Simulation summary

Nb4CaSr3Si2O14 (space group No. 4) | r2SCAN meta-GGA | electronic permittivity by r2SCAN: 5.59
ZrAs2O7 (space group P21) | r2SCAN meta-GGA | electronic permittivity by r2SCAN: 2.92
AlZnAsTe (space group No. 113) | r2SCAN meta-GGA | electronic permittivity by r2SCAN: 8.32
strontium uranate (SrUO4) (space group No. 57) | r2SCAN meta-GGA | electronic permittivity by r2SCAN: 4.30
CdMgSr3As2Se2 (space group No. 186) | r2SCAN meta-GGA | electronic permittivity by r2SCAN: 6.57
V7ScO19 (space group No. 148) | r2SCAN meta-GGA | electronic permittivity by r2SCAN: 2.79
Ti3Te2O12 (space group No. 149) | r2SCAN meta-GGA | electronic permittivity by r2SCAN: 4.85
NbRbSe2 (space group No. 62) | r2SCAN meta-GGA | electronic permittivity by r2SCAN: 8.16
CsLaZnTe3 (space group Cmcm) | r2SCAN meta-GGA | electronic permittivity by r2SCAN: 5.63
TaGaCs2Se4S (space group No. 4) | r2SCAN meta-GGA | electronic permittivity by r2SCAN: 5.41
KBaZrTaO6 (space group F-43m) | r2SCAN meta-GGA | electronic permittivity by r2SCAN: 4.58
K7CsSi8 (space group No. 205) | r2SCAN meta-GGA | electronic permittivity by r2SCAN: 5.22
VCuTl2Te4 (space group No. 70) | r2SCAN meta-GGA | electronic permittivity by r2SCAN: 12.19
SnMgI4 (space group No. 74) | r2SCAN meta-GGA | electronic permittivity by r2SCAN: 4.74
Hg2Ba13Te13 (space group No. 139) | r2SCAN meta-GGA | electronic permittivity by r2SCAN: 5.84
Sr2Ag2SeSF2 (space group P4/nmm) | r2SCAN meta-GGA | electronic permittivity by r2SCAN: 4.91